Calculated properties

crystal & symmetry & functional & remark & largest spin moment on one atom [μB] \\
\hline
Ca6CoMn2NiO12 & R32 & HSE06 & not the ground state & 2.897 \\